crystal; symmetry; case; theory; result
CrAl₂; I4₁/amd; -; DFT (LDA); "D(E) averaged from about 0.4 eV below to about 0.4 eV above EF 0.644 states/eV per atom; spin polarization around the Fermi energy 26.41 %; highest spin magnetic moment among all atomic sites 2.569 Bohr magnetons"
MoSi₅C₆; P3m1; Sb at the Si position (site 4 of 5), 1 in 20; MS-PBEl; D(E) averaged from about 0.4 eV below to about 0.4 eV above EF 0.207 states/eV per atom
Hf₅Ga; Cmmm; Pb at the Ga position, 1 in 6; mBEEF; D(E) averaged from about 0.4 eV below to about 0.4 eV above EF 1.010 states/eV per atom
BaIr₂BP; I4mm; -; r²SCAN+SOC; D(E) averaged from about 0.4 eV below to about 0.4 eV above EF 0.269 states/eV per atom
Mg₃AgCu₂; P4/mmm; neutral C interstitial, 24-atom cell; DFT-PBEsol; D(E) averaged from about 0.4 eV below to about 0.4 eV above EF 0.294 states/eV per atom
La₂Ru₂GeSi; P4mm; neutral vacancy on the Ru sublattice, 24-atom cell; DFT-r2SCAN; D(E) averaged from about 0.4 eV below to about 0.4 eV above EF 0.696 states/eV per atom
Ni₂CuSb; Fm3̄m; neutral antisite Cu on the Ni sublattice, 32-atom cell; DFT-HSE06; D(E) averaged from about 0.4 eV below to about 0.4 eV above EF 0.325 states/eV per atom
MnP-type PdSi; Pnma; -; TM; D(E) averaged from about 0.4 eV below to about 0.4 eV above EF 0.285 states/eV per atom
SrIn₄Ga₃; P4/mmm; neutral vacancy on the Sr sublattice, 32-atom cell; DFT-PBEsol; D(E) averaged from about 0.4 eV below to about 0.4 eV above EF 0.344 states/eV per atom
Ti₄Co₃NiSi₄; Pm; -; OFR2; D(E) averaged from about 0.4 eV below to about 0.4 eV above EF 0.740 states/eV per atom
Ti5As3; P63/mcm; -; DFT (LDA); D(E) averaged from about 0.4 eV below to about 0.4 eV above EF 0.940 states/eV per atom
MgY₂Rh; P4/mmm; neutral vacancy on the Rh sublattice, 32-atom cell; N12; D(E) averaged from about 0.4 eV below to about 0.4 eV above EF 0.815 states/eV per atom
NbW₃Se₇Te; P3m1; I at the Se position (site 4 of 7), 1 in 21; DFT (LDA); D(E) averaged from about 0.4 eV below to about 0.4 eV above EF 0.209 states/eV per atom
HfSi₂; C2/c; Zn at the Si position (next to 6 Hf and 2 Si), 1 in 20; DFT-HSE06; D(E) averaged from about 0.4 eV below to about 0.4 eV above EF 0.170 states/eV per atom
Mg₃TiTa₃N₈; R3̄m; -; rev-vdW-DF2; D(E) averaged from about 0.4 eV below to about 0.4 eV above EF 0.170 states/eV per atom
TiCu₂; P6/mmm; Mg at the Ti position, 1 in 9; DFT-PBEsol; D(E) averaged from about 0.4 eV below to about 0.4 eV above EF 0.663 states/eV per atom
BaMgInGa₃; P3m1; -; DFT-HSE06; D(E) averaged from about 0.4 eV below to about 0.4 eV above EF 0.406 states/eV per atom
Sr₂NiGe₂; C2/m; neutral vacancy on the Sr sublattice (8-fold site), 30-atom cell; DFT-r2SCAN; D(E) averaged from about 0.4 eV below to about 0.4 eV above EF 0.609 states/eV per atom
HfZrPd₂Cu₂Al₂; P4̄m2; neutral antisite Al on the Cu sublattice, 32-atom cell; DFT-PBEsol; D(E) averaged from about 0.4 eV below to about 0.4 eV above EF 0.328 states/eV per atom
AlB2-type YB₂; -; In at the Y position, 1 in 8; DFT-HSE06; D(E) averaged from about 0.4 eV below to about 0.4 eV above EF 0.249 states/eV per atom
Rh₃Pt; I4/mmm; neutral O interstitial, 32-atom cell; DFT-PBEsol; D(E) averaged from about 0.4 eV below to about 0.4 eV above EF 1.400 states/eV per atom
Pt₇Cu; Fm3̄m; Li at the Cu position, 1 in 4; DFT-HSE06; D(E) averaged from about 0.4 eV below to about 0.4 eV above EF 0.838 states/eV per atom
FePtPd₂Ni₄; Pmmm; neutral antisite Fe on the Pt sublattice, 32-atom cell; DFT-PBEsol; "D(E) averaged from about 0.4 eV below to about 0.4 eV above EF 1.108 states/eV per atom; spin polarization around the Fermi energy -47.49 %; net spin magnetic moment per cell 28.97 Bohr magnetons; highest spin magnetic moment among all atomic sites 3.094 Bohr magnetons"
TaSi2C3; Cm; neutral Si interstitial, 36-atom cell; DFT-HSE06; D(E) averaged from about 0.4 eV below to about 0.4 eV above EF 0.116 states/eV per atom